Computed values

Calculations on the band of the wag of CH2 bonded to two C (mixed with the bend of CH bonded to two C and Ru; the higher in wavenumber of 2 such; one mode per cell) at the reacting site after the step Ru(chd)(CO)3 → Ru(chd)(CO)2* + CO (chd = 1,3-cyclohexadiene) on OH-terminated α-cristobalite SiO$_{2}$(101) with 4.9 single Si-OH groups per nm² (simulation cell of 1.6 nm²) with DFT (PBEsol) (remark: such values missed their lab check in r2SCAN+rVV10; the product may have lower forms) yield a wave number (harmonic) of 1278 cm⁻¹. Calculations on the band of the N-H stretch of weakly hydrogen-bonded NH bonded to two Si (3 modes per cell) at the reacting site before the step N-H* + HfCl4 → N-HfCl3* + HCl on β-Si$_{3}$N$_{4}$(0001) with NH$_{2}$ and NH coverages of 6.0 and 6.0 nm⁻² (simulation cell of 1.5 nm²) with DFT (PBEsol) (remark: such values missed their lab check in r2SCAN+rVV10) yield a harmonic vibrational frequency (intensity-weighted average) of 3162 cm⁻¹. Calculations on the band of the antisymmetric Si-O stretch of O bonded to C and Si (one mode per cell) at the reacting site after the step O-H* + SiPh(OMe)3 → O-SiPh(OMe)2* + MeOH on hydroxylated α-Al$_{2}$O$_{3}$(0001) with a bridging OH density of 15.3 nm⁻² (simulation cell of 1.4 nm²) with DFT (PBEsol) (remark: such values missed their lab check in r2SCAN+rVV10; the product may have lower forms) yield a wave number (harmonic) of 762 cm⁻¹. With r2SCAN+rVV10, we obtain for the band of the skeletal bend at N bonded to two C, Ru and Ta (mixed with the Ta-N stretch of N bonded to two C, Ru and Ta; rock of CH3 bonded to N; the higher in wavenumber of 2 such; 2 modes per cell) at the reacting site after the step Ta(NMe2)5 → Ta(NMe2)4* + NMe2* on adsorbate-free Ru(0001) (simulation cell of 1.0 nm²) (remark: such values missed their lab check in r2SCAN+rVV10; the product may have lower forms) a harmonic vibrational frequency (intensity-weighted average) of 550 cm⁻¹ and an ω$_{harm}$ (D in place of H) of 477 cm⁻¹. With rev-vdW-DF2, we obtain for the band of the O-H stretch of hydrogen-bonded OH bonded to Ga and Hf (one mode per cell) at the reacting site after the step O-HfCl3* + H2O → O-HfCl2(OH)* + HCl (earlier: HfCl4 binds at O-H and loses Cl as HCl) on amorphous InGaZnO4 with 6.9 OH per nm² (1.2 nm² cell) (remark: such values missed their lab check in r2SCAN+rVV10; one small patch, and a learned potential made the glass; other bonds also changed, which the equation doesn't show; the product may have lower forms) a wave number (harmonic) of 3407 cm⁻¹.